Calculated properties

Crystal  Symmetry  Method  Computed VBM–CBM gap [eV]
Ir5BaB3  Fmmm  r2SCAN  0.00